Computed values

Compound	Case	Functional	Remark	¹⁷O C_Q [MHz]
In-Ga-Zn oxide (amorphous, 1:2:1 metal atomic ratio)	O atom (bonded to 3 In and 1 Ga; 2.51 Å from the defect) at an O vacancy with one H 2.3 Å away (charge -1; as H on metal; the missing O was bonded to 1 In, 2 Ga and 1 Zn; the metals nearest to the vacant site are Ga at 1.6 Å, In at 1.7 Å, Ga at 2.5 Å, Zn at 2.6 Å and In at 3.7 Å)	HSE06 on r2SCAN geometries	such values missed their lab check; a learned potential made the glass; metals trap two of the electrons, and in HSE06 such forms are almost never as stable as charge +1	3.24